Simulation summary

DFT-r2SCAN predicts that SnTcO$_{4}$ in I4$_{1}$md has a magnetic moment of 0.00 μB/atom.
DFT-r2SCAN gives CoIr3 in I4/mmm a magnetic moment of 0.66 μB/atom.
DFT-r2SCAN gives SrTa$_{3}$O$_{4}$ in Cmmm a magnetic moment of 0.00 μB/atom.
HSE06+D3 predicts that Y2ZrGeSe6 in Fdd2 has a magnetic moment of 0.00 μB/atom.